DFT results

formula; symmetry; theory; atomic volume [Å^3/atom]
B₇N₇S₈W₄; P6̄; r²SCAN; 14.6
Hf3ZrTi5; P-62m; r²SCAN; 19.7
BGeO₅Y; C2/c; r²SCAN; 9.7
LiBaAl3N4; P-1; HSE06; 12.0
Sr2ScTaO6; P21/c; PBE0; 13.1
Mo₆NbSe₈; P1; PBEsol; 20.0
Co₂PSi; C2/m; r²SCAN; 11.6
Bi₂C₃Ga₂Ti₆; P3̄m1; r2SCAN+rVV10; 15.8